Calculated properties

crystal, symmetry, case, theory, remark, result
wurtzite AlN, P63mc, "S on N's site next to Si on Al's site, charge +1, spin 1/2, about Cs symmetry, nucleus: Al with 4 N at 1.88 to 1.91 Å, 3.17 Å from the atom with the most spin, mean of 2 alike", PBEsol on HSE06 geometries, -, ²⁷Al CQ 2.38 MHz; net spin within the atom's Voronoi cell 0.012 electrons
wurtzite GaN, P63mc, "K on Ga's site, charge +1, spin 3/2, about Cs symmetry, nucleus: Ga with 4 N at 1.95 Å, 2.79 Å from the atom with the most spin", DD-PBE0 on HSE06 geometries, a state with opposed spins is lower; the ground state is unsure; the isotropic part lacks core polarization, A_iso(⁶⁹Ga) -2.81 MHz; ⁶⁹Ga anisotropic hyperfine parameter b (A∥ = a + 2b) 0.13 MHz
CH3OH* → CH2OH* + H* on Ru(0001) precovered with 1.3 dmpd nm⁻², -, "1.59 nm² cell, dmpd: 2,4-dimethylpentadienyl", optB88-vdW//rev-vdW-DF2, not checked against measurements, reaction energy with each species adsorbed separately -0.19 eV
N diffusion along the coincident-site Ir(111)/SiO2(0001) heterointerface (O-terminated α-quartz SiO2), -, "13:4 supercell match, relative rotation 13.9°, with the strain (-0.4% and -0.4%) applied to SiO2", RPBE, the same calculation in r2SCAN missed its lab check; an idealized interface, "relative energy of substitutional N, referenced to the most stable N state there 0.72 eV"
an extra Nb atom in amorphous Ru50Ti50, -, "relaxed from the largest voids, mean over sites", RPBE on r2SCAN geometries, the same calculation in r2SCAN missed its lab check; a learned potential made the glass; single hops understate the barrier to diffusion, min Em (single hop) 1.22 eV
"one Zr atom on free-standing monolayer 1T-ZrS2 with two S vacancies, one in each face and as close as they can be", -, "where it lands, in a periodic sheet of 46 atoms", HSE06+rVV10 on r2SCAN+rVV10 geometries, -, highest occupied level relative to vacuum on the atom side -4.61 eV; LUMO energy referenced to vacuum at the atom-bearing face -4.18 eV
"Si(100)-(2×1), with one OH and one H on each dimer, and every OH on the same side of the row", -, "C atom (in C2H2; bonded to H and C, and to Si of the surface; one of 2 alike) of reacted C2H2 (inserted into a surface Si-Si bond), coverage 0.85 per nm²", PBEsol ΔSCF on r2SCAN+rVV10 geometries, "the surface is metastable, as it has a lower form; other products may be lower; less sure, as electrons probably drifted into a level that the hole pulls down", binding energy Eb of the carbon 1s level with respect to the vacuum level of the surface without adsorbates (calibrated to one measured line) 288.24 eV
bixbyite In2O3, Ia-3, "zinc substituting for indium neighboring magnesium substituting for indium, charge 0, on the In site with 6 O at 2.13 to 2.23 Å, atom: O with 1 O at 1.52 Å, 1 Mg at 2.05 Å and 2 In at 2.37 to 2.39 Å, 2.1 Å from the defect", r2SCAN ΔSCF, "such values missed their lab check; less sure, as charge may have moved towards the hole", O 1s core-level shift relative to the perfect crystal 2.08 eV; final-state relaxation contribution to the O 1s BE shift from the perfect-lattice value 0.25 eV
bare Pnma-NiSi(010) (shortest cell edge along b), -, "F atom (bonded to Ta, and to Si of the surface) of intact adsorbed TaF5, adsorbate coverage of 0.89 per nm²", r2SCAN+rVV10, "the thin slab distorts; the surface is metastable, as it has a lower form; partly dissociated, with a bond stretched by over 18%; at best metastable, as a reacted form is lower", bonded F–Ta distance 2.25 Å; F(adsorbate)-Si(surface) bond distance 1.71 Å; vertical offset Δz from the highest non-H atom of the pre-adsorption surface 1.5 Å
α-quartz SiO2, P3_221, "tin substituting for silicon neighboring fluorine substituting for oxygen, net spin moment: 1 μB for charge 0, 0 μB for charge -1, metastable defect configuration for charge 0", HISS + one-dimensional multiphonon theory with HSE06 coupling, "it has rearranged away from the named sites; one vibration describes it poorly; such values missed their lab check badly, and real capture can be far faster", "direct multiphonon electron capture cross-section at 300 K, charge state 0 1.1e-22 cm²"
InAl3As4, P-43m, "Co on Al's site, an ordered alloy", r2SCAN with HSE06 band edges, this method missed its lab check, upper limit of the stable charge-state range 1 e
gas-phase ligand exchange MnCp2 + Al(CH3)3 → Mn(CH3)Cp + Al(CH3)2Cp, -, -, ωB97X-D3(BJ), -, "interatomic distance R(Mn-C) of the newly created bond in the first product 2.06 Å; Mn-C Mayer BO (bond formed, product 1) 1.02; Hirshfeld charge of Mn in the first product 0.41 e; Al-C distance (new bond, second product) 2.26 Å; Mayer bond order of the second product's new aluminum–carbon bond 1.88; Al Hirshfeld charge (product 2) 0.50 e"
HfZrO4, Pc, "W on Hf's site, polar orthorhombic phase, Hf and Zr in alternate (001) planes, charge -1, spin 3/2, about C1 symmetry, nucleus: Zr with 7 O at 2.05 to 2.24 Å, 3.41 Å from the atom with the most spin", r2SCAN on HSE06 geometries, hardly checked against measurements for such a metal; the isotropic part lacks core polarization; in a test radical the isotropic part was over 25% off the all-electron value, anisotropic component (A∥ − A_iso)/2 of the ⁹¹Zr hyperfine tensor 0.27 MHz
Al, Fm-3m, "atomic C adsorbate on the (111)-oriented surface, close-packed B step (triangular riser) of the non-reconstructed (332) vicinal face, 13.1 Å terrace width, C line density 1 per 8.5 Å of step", PBEsol, the same calculation in r2SCAN+rVV10 missed its lab check; sensitive to the k-mesh, "step binding energy (most stable step site vs. most stable terrace site, positive if the step is favored) 0.22 eV; shift in step-edge energy per unit length for terrace-to-step transfer of carbon -26 meV/Å; log10 of the step-to-terrace site occupancy ratio (most stable site of each, dilute Boltzmann estimate at 25 °C) 3.8; log10 of the step-to-terrace site occupancy ratio (most stable site of each, dilute Boltzmann estimate at 200 °C) 2.4; log10 of the step-to-terrace site occupancy ratio (most stable site of each, dilute Boltzmann estimate at 400 °C) 1.7"
GaP, -, "niobium substituting for gallium, charge +1, spin 1/2, about D2d symmetry, nucleus: P with 4 Ga at 2.35 to 2.37 Å, 5.94 Å from the atom with the most spin, mean of 4 alike", PBEsol on HSE06 geometries, -, net spin within the atom's Voronoi cell -0.002 electrons
an adatom of S on free-standing monolayer InSe, -, -, r2SCAN+rVV10, not checked against measurements, formation energy in the 0 charge state from α-S 1.24 eV
Ruddlesden-Popper Sr5Ti4O13 with 2 K for Sr and 2 Ta for Ti in 2 formula units, -, "lowest arrangement found, stress-free, space group C2, the ideal Ruddlesden-Popper cell's axes a ≤ b, single domain at 0 K and fixed strain", PBEsol, "the same calculation in r2SCAN+rVV10 missed its lab check; a very soft mode makes the permittivity uncertain along one axis; functionals disagree over twofold along one direction; the cell is polar, so this may be a frozen ferroelectric's response", "smallest principal static dielectric constant εs,min 26.1; middle eigenvalue of the static dielectric tensor 520; largest principal component of the total (electronic + ionic) static dielectric tensor 620"
4H-SiC, -, "copper substituting for silicon, polytype 4H, site Si_h, q = -2, unpaired electrons: 1, carrier scattering excluded, direction-averaged", HSE06 (partly with r2SCAN force constants) + T-matrix and Boltzmann transport, "the same calculation in r2SCAN missed its lab check on dopants that give free carriers; the defect's scattering is probably a little low; leaves out scattering by the defect's spin or reorientation; rough, as its electronic state depends on the k-points", defect concentration at which κ_latt(300 K) is 10% below its defect-free value 1.4e+18 per cm³; defect concentration at which κ_latt(300 K) is 50% below its defect-free value 3.4e+19 per cm³
oxidative reaction of CH3C(O)OOH with the Si–Si linkage of the silicon model cluster Si(OH)3–SiF3 in aqueous medium, -, "stepwise oxidation mechanism, 3 additional explicit waters, etchant concentration 1 mol/L", PBE0-D3(BJ)/SMD//B3LYP-D4, this method missed its lab check, "Gibbs free energy of association of the separated reactants into the reactant complex at 25 °C 9.2 kJ/mol; G_rel of the Si–O bond-forming, H-transfer transition state TS1 (25 °C, zero at separated reactants) 20.9 kJ/mol; ΔG of the pre-cleavage intermediate measured from the separated reactants at 25 °C 5.5 kJ/mol; Gibbs free energy of TS2 (Si–O formation, Si–Si and O–O cleavage, H transfer) relative to the separated reactants at 25 °C 17.6 kJ/mol; G(product complex) − G(separated reactants) at 25 °C -557.0 kJ/mol"
cubic Y2O3, Ia-3, "V migration by the interstitial mechanism, path: the lowest for long-range travel, charge +2", r2SCAN, the supercell may bias an open shell's anisotropy; not checked against measurements, lowest eigenvalue of the saddle-point elastic dipole tensor relative to the orientation-averaged ground state (positive for lattice expansion) -3.4 eV; intermediate principal value of the saddle-point elastic dipole tensor relative to the orientation-averaged ground state (positive = expansive) 6.9 eV; largest principal value of the saddle-point elastic dipole tensor relative to the orientationally averaged ground-state dipole tensor (positive for lattice expansion) 10.5 eV
Pca2_1 HfO2 (100) slab in vacuum (6 cation layers), -, "Ps ∥ c, 1×2 supercell, clean faces, 1 Si-for-Hf substitution(s) per 51 Å², located in the surface cation layer", r2SCAN+rVV10, not checked against measurements; the doped film is only metastable, mean doping-induced bond-vector change in cation layer 1 from the dopant-side face 0.27 Å; mean doping-induced bond-vector change in cation layer 2 from the dopant-side face 0.19 Å; mean doping-induced bond-vector change in cation layer 3 from the dopant-side face 0.05 Å; mean doping-induced bond-vector change in cation layer 4 from the dopant-side face 0.02 Å; mean doping-induced bond-vector change in cation layer 5 from the dopant-side face 0.02 Å; mean doping-induced bond-vector change in cation layer 6 from the dopant-side face 0.01 Å
"anatase TiO2(001) with 3.1 O nm⁻² substituted by S, starting from the clean surface", -, lateral cell area of 1.28 nm², r2SCAN+rVV10, the starting surface has a lower form, valence band maximum of the slab's upper half relative to vacuum -6.48 eV; local LUMO energy in the slab's upper half (vacuum level as zero) -5.62 eV
"CF2 on H-terminated Ge(110), all top-layer Ge dangling bonds capped by H", -, "adsorbed without dissociation, 0.74/nm²", r2SCAN+rVV10, "at best metastable, as a reacted form is lower in r2SCAN+rVV10", distortion energy of the surface on adsorption 0.50 eV; E_def(adsorbate) 0.05 eV; interaction energy of the deformed adsorbate and surface -0.87 eV; nonlocal dispersion component of E_ads -0.12 eV; zero-point energy change upon adsorption (ΔZPE) 0.06 eV; maximum harmonic frequency of the adsorbate 1172 1/cm
Al monomer on bare GaAs(110), -, -, HSE06+D3(BJ)//r2SCAN+rVV10, the same calculation in r2SCAN+rVV10 missed its lab check on metal adatoms, Eb of the adatom relative to the free atom (negative = bound) -2.298 eV